Simulation summary

When Ti2IrPtCu2Al2 (P-4m2) is calculated with HSE06, the density of states within about 0.4 eV of the Fermi level is 0.432 states/eV per atom.
We ran BEEF-vdW on neutral Vac_{Zn} (site 1 of 2) in Zn3Al (I4/mmm) (32-atom simulation cell) and found that its density of states within about 0.4 eV of the Fermi level is 0.320 states/eV per atom.
When Pt_{Co} in MnFe2Co2Ni7 (P4/mmm) (substitution level 1/8) is calculated with PBEsol, the density of states within about 0.4 eV of the Fermi level is 0.931 states/eV per atom, the spin polarisation near the Fermi level is -20.44 %, the net spin moment of the cell is 62.87 μB and the largest spin moment on one atom is 3.130 μB.
When Fe2RhNi9 (P4/mmm) is calculated with r²SCAN, the density of states within about 0.4 eV of the Fermi level is 0.846 states/eV per atom, the spin polarisation near the Fermi level is -63.58 % and the largest spin moment on one atom is 3.135 μB.
When neutral Vac_{Zr} in ZrIrPt2 (P4/mmm) (32-atom simulation cell) is calculated with HSE06, the density of states within about 0.4 eV of the Fermi level is 0.503 states/eV per atom.
We ran LDA on Ga12Al6O2N13As3 (Cm) (pair in the close arrangement) and found that its density of states within about 0.4 eV of the Fermi level is 0.097 states/eV per atom.
When PdPt3Cu4 (Im-3m) is calculated with N12 (remark: doubtful: the average over energy may be far from the value at the Fermi level itself, and can even change the other way), the density of states within about 0.4 eV of the Fermi level is 1.135 states/eV per atom.
We ran MS-PBEl on Sn_{In} in Hf2Nb2In (I4/mmm) (substitution level 1/5) and found that its density of states within about 0.4 eV of the Fermi level is 0.867 states/eV per atom.
When Pt8NaNi23 (P4/mmm) is calculated with PBEsol, the density of states within about 0.4 eV of the Fermi level is 1.460 states/eV per atom, the spin polarisation near the Fermi level is -50.48 % and the largest spin moment on one atom is 0.825 μB.
When Sc3Ru3ZnGa8 (R3m) (pair in the close arrangement) is calculated with r²SCAN, the density of states within about 0.4 eV of the Fermi level is 0.358 states/eV per atom.
We ran r²SCAN+SOC on Zn_{Ag} in Mg2La3Ag (P4/mmm) (substitution level 1/4) and found that its density of states within about 0.4 eV of the Fermi level is 1.007 states/eV per atom.
When S_{O} (next to 1 Mn) in Sr4RuMnO8 (Cmmm) (substitution level 1/16) is calculated with PBEsol (remark: not the ground state), the density of states within about 0.4 eV of the Fermi level is 0.310 states/eV per atom, the net spin moment of the cell is 11.03 μB and the largest spin moment on one atom is 2.509 μB.